Calculations on a neutral In atom on Si's site in Si(001)-2×1, clean, simulated with four surface dimers per cell (in-plane supercell area 1.18 nm²) with r²SCAN+rVV10 yield an average length of the bonds to the host lattice formed by indium in the topmost atomic plane of 2.61 Å, a ⟨d(In–host)⟩ for In in atomic layer 2 of 2.67 Å, a d̄(In–host), third layer, inter-row site of 2.58 Å, a mean nearest-neighbour In–host distance in the third atomic layer, below a dimer row of 2.83 Å, a mean In–host bond length at a layer-4 site between the dimer rows of 2.56 Å and a mean In–host bond length in the fourth atomic layer (under a dimer row) of 2.62 Å.